Calculated properties

formula & symmetry & case & method & result \\
\hline
Ni$_{2}$Se$_{3}$ & #59 & - & r2SCAN+rVV10 & density 5.69 g/cm³; cohesive energy 3.79 eV/atom; states at Fermi level 0.145 per eV per atom \\
Fe2Ni5Cu & P4/mmm & - & DFT (r2SCAN) & density 8.86 g/cm³; energy above competing phases 39 meV/atom; cohesive energy 4.63 eV/atom; states at Fermi level 0.54 per eV per atom \\
Zn$_{3}$O & #6 & spin polarization neglected & DFT (r2SCAN) & density 6.39 g/cm³; cohesive energy 2.60 eV/atom; states at Fermi level 0.13 per eV per atom \\
PdLi$_{2}$S$_{2}$ & #71 & - & DFT (r2SCAN) & density 3.35 g/cm³; energy above competing phases 93 meV/atom; cohesive energy 3.63 eV/atom \\
Cr$_{2}$SrLi$_{2}$Se$_{5}$ & #156 & - & DFT (r2SCAN) & density 4.61 g/cm³; energy above competing phases 145 meV/atom; cohesive energy 3.68 eV/atom \\
Nb$_{2}$TiMg & #72 & - & DFT (r2SCAN) & density 5.65 g/cm³; energy above competing phases 26 meV/atom; cohesive energy 4.79 eV/atom; states at Fermi level 1.07 per eV per atom \\
Ti2MnFeRuCu & P4/nmm & - & DFT (r2SCAN) & density 7.59 g/cm³; energy above competing phases 32 meV/atom; cohesive energy 4.94 eV/atom; states at Fermi level 0.42 per eV per atom \\
CoSiTe4 & P2/m & - & HSE06+D3 & density 7.41 g/cm³ \\
CaCrN2 & Fdd2 & - & DFT (r2SCAN) & density 3.87 g/cm³; cohesive energy 4.72 eV/atom; states at Fermi level 0.132 per eV per atom \\
AlTaOs$_{2}$ & #164 & - & DFT (r2SCAN) & density 16.47 g/cm³; cohesive energy 7.56 eV/atom; states at Fermi level 0.136 per eV per atom \\
ScZnO$_{2}$ & #143 & - & DFT (r2SCAN) & density 4.77 g/cm³; energy above competing phases 134 meV/atom; cohesive energy 5.48 eV/atom; states at Fermi level 0.12 per eV per atom \\
NbO$_{5}$P & #92 & - & DFT (r2SCAN) & density 3.34 g/cm³; energy above competing phases 27 meV/atom; cohesive energy 6.10 eV/atom \\